Computed values

- MgFePt6 (space group P4/mmm): PBEsol+DMFT at 600 K with a fixed double counting, paramagnetic paramagnetic DMFT band gap 0.0 eV, maximum instantaneous local moment along a single axis (DMFT) 3.04 Bohr magnetons, long-time local moment from DMFT 2.89 Bohr magnetons
- Mo5B6 (space group Cmmm): r2SCAN+DMFT at 600 K with a fixed double counting, paramagnetic paramagnetic DMFT band gap 0.0 eV, effective mass enhancement from dynamical mean-field theory 1.10, electronic specific heat coefficient γ per formula unit from dynamical mean-field theory 11.4 mJ/(mol K²), equal-time local moment from DMFT 1.726 Bohr magnetons, long-time local moment from DMFT 0.10 Bohr magnetons
- Zr3Ti2Si3 (space group P63/mcm): r2SCAN+DMFT at 600 K with a fixed double counting, paramagnetic paramagnetic DMFT band gap 0.0 eV, effective mass enhancement from dynamical mean-field theory 1.14, maximum instantaneous local moment along a single axis (DMFT) 1.61 Bohr magnetons, maximum persistent local moment μ_loc (one Cartesian component, paramagnetic DMFT) 0.17 Bohr magnetons
- Fe7Ni5 (space group P4/mmm), double counting: fixed, bands: pbesol, kelvin: 600: PBEsol+DMFT at 600 K with a fixed double counting, paramagnetic paramagnetic DMFT band gap 0.0 eV, maximum persistent local moment μ_loc (one Cartesian component, paramagnetic DMFT) 2.15 Bohr magnetons, maximum instantaneous local moment along a single axis (DMFT) 2.54 Bohr magnetons
- Fe5Co4 (space group I4/mmm): PBEsol+DMFT at 600 K with a fixed double counting, paramagnetic paramagnetic DMFT band gap 0.0 eV, maximum instantaneous local moment along a single axis (DMFT) 2.61 Bohr magnetons, maximum persistent local moment μ_loc (one Cartesian component, paramagnetic DMFT) 2.28 Bohr magnetons
- TiTa5C6 (space group C2/m): PBEsol+DMFT at 600 K with a fixed double counting, paramagnetic paramagnetic DMFT band gap 0.0 eV, effective mass enhancement from dynamical mean-field theory 1.03, electronic specific heat coefficient γ per formula unit from dynamical mean-field theory 9.8 mJ/(mol K²), equal-time local moment from DMFT 1.517 Bohr magnetons, long-time local moment from DMFT 0.05 Bohr magnetons
- MnP-type PdSn: PBEsol+DMFT at 600 K with a fixed double counting, paramagnetic paramagnetic DMFT band gap 0.0 eV, effective mass enhancement from dynamical mean-field theory 1.01, electronic specific heat coefficient γ per formula unit from dynamical mean-field theory 1.2 mJ/(mol K²), maximum instantaneous local moment along a single axis (DMFT) 0.70 Bohr magnetons, maximum persistent local moment μ_loc (one Cartesian component, paramagnetic DMFT) 0.00 Bohr magnetons [experiment: band gap 0 eV (B31, a metal, no gap)]
- Mn3Co4Ge6 (space group Cmm2): r2SCAN+DMFT at 600 K with a fixed double counting, paramagnetic paramagnetic DMFT band gap 0.0 eV, maximum instantaneous local moment along a single axis (DMFT) 3.71 Bohr magnetons, maximum persistent local moment μ_loc (one Cartesian component, paramagnetic DMFT) 3.57 Bohr magnetons